Calculated properties

According to r2SCAN, the (110) surface of FeIrGaGe in F-43m has a work function of 4.63 eV.
At the PBEsol level, Pt3BiSb2(100) surface in Cmcm shows a work function of 4.55 eV.
At the PBEsol level, Zr8C7Sb2(0001) surface in P-3m1 shows a work function of 4.92 eV.
At the r2SCAN level, YPt5Al(113) surface in P4/mmm shows a work function of 4.86 eV.
At the r2SCAN level, ScCuSb(0001) surface in P-6m2 shows a work function of 2.26 eV.
According to r2SCAN, ThRuGaH2(10-12) surface in P6_3/mmc has a work function of 3.88 eV.
According to r2SCAN, LaNbO3(001) surface in Pnma has a work function of 3.08 eV.
According to r2SCAN, PdInSn(110) surface in Cmce has a work function of 4.47 eV.